Simulation summary

compound & space group & method & D(E_F) [per eV per atom] \\
\hline
monoclinic CIr2Si2Y2 & C2/m, #12 & r²SCAN & 0.40 \\